| formula | theory | band offset VBM(film) − VBM(substrate) [eV] | band offset CBM(film) − CBM(substrate) [eV] |
|---|---|---|---|
| K₂MgH₄(001) (I4/mmm)/CaTe(100) (Fm3̄m) | r2SCAN+rVV10 with HSE06 band edges | -0.801 | 1.78 |
| LaCuOS(102) (P4/nmm)/AlAs(110) (F4̄3m) | r2SCAN+rVV10 with HSE06 band edges | -0.158 | 0.718 |
| SiC(110) (F4̄3m)/InP(110) (F4̄3m) | r2SCAN+rVV10 with HSE06 band edges | -1.09 | -0.249 |
| BaO(100) (Fm3̄m)/KZnF₃(110) (Pm3̄m), coincidence cell 2 | r2SCAN+rVV10 with HSE06 band edges | 4.53 | 1.38 |
| Li₃PO₄(100) (Pnma)/4H SiC(101̄0) | r2SCAN+rVV10 with HSE06 band edges | -3.11 | 1.71 |
| I23 Bi12SiO20(110) on P42/n Ag4SiO4(111) | r2SCAN+rVV10 with HSE06 band edges | -0.678 | 0.894 |
| BaS(100) (Fm3̄m)/GeO₂(100) (P4₂/mnm) | r2SCAN+rVV10 with HSE06 band edges | 3.64 | 2.96 |
| Rb₂CaH₄(001) (I4/mmm)/Cu₂O(111) (Pn3̄m), coincidence cell 2 | r2SCAN+rVV10 with HSE06 band edges | -2.60 | -0.126 |